Q: What does DFT-PBEsol give for In3GaPAs3 [Pmm2]?
A: The longest distance from Ga to its first shell of neighbours is 2.491 Å.

Task: estimate the DFT-PBEsol result for ordered Ga0.625Al0.375N [Cm, No. 8] (uniaxial strain ε = -2% along [001]).
Answer: longest distance from Ga to its first shell of neighbours 1.958 Å and mean transverse strain 0.574 %

Q: What does DFT-PBEsol give for Sn11Ga [Cm, No. 8] (-0.8% equibiaxial strain in (001))?
A: The longest distance from Ga to its first shell of neighbours is 3.382 Å and the strain normal to the (001) plane is 0.732 %.

Q: What does DFT-PBEsol give for GaZn3Ni3Sb [Amm2, No. 38] (-2.4% equibiaxial strain in (001))?
A: The longest distance from Ga to its first shell of neighbours is 3.036 Å and the strain normal to the (001) plane is 4.058 %.